[r²SCAN] NaCl-type LaSb, 1 GPa: computed band gap = 0.00 eV; vs experimental value: LaSb (NaCl type, Fm-3m) at ambient pressure: band gap = 0 eV (a metal, no gap)
[revTPSS] PdHf₂H₂ [I4/mmm]: computed band gap = 0.00 eV